At the r2SCAN level, Nd3FeGaSe7 [P63] (remark: 4f moments left out; the magnetic order is undecided) shows a net magnetic moment μ of 0.0 μB per atom.
According to r2SCAN, chalcopyrite LiGaTe2 has a net magnetic moment μ of 0.0 μB per atom.
According to r2SCAN, Fe5RhGa6 [Cmmm] has a net magnetic moment μ of 0.1 μB per atom.
According to r2SCAN, V2Cu [P21/m] has a net magnetic moment μ of 0.0 μB per atom.
At the r2SCAN level, Sc4O [Cmce] (remark: the magnetic order is undecided) shows a net magnetic moment μ of 0.5 μB per atom.
At the HSE06+D3 level, Cu2Ga2Te3Se [C2] shows a net magnetic moment μ of 0.0 μB per atom.
At the r2SCAN level, Pr2MoC2 [P42/mnm] (remark: 4f moments left out) shows a net magnetic moment μ of 0.0 μB per atom.
At the BEEF-vdW level, Ni2Sn [P63/mmc] shows a net magnetic moment μ of 0.0 μB per atom.
At the r2SCAN level, Ce2CuGa3 [P3m1] (remark: the magnetic order is undecided) shows a net magnetic moment μ of 0.0 μB per atom.
According to r²SCAN+rVV10, Sr2Sc2Sn2O [I4/mmm] has a net magnetic moment μ of 0.0 μB per atom.
At the r²SCAN+rVV10 level, Hg12Ga [Im-3] shows a net magnetic moment μ of 0.0 μB per atom.
According to r²SCAN+rVV10, Ca2Cl3F [C2/m] has a net magnetic moment μ of 0.0 μB per atom.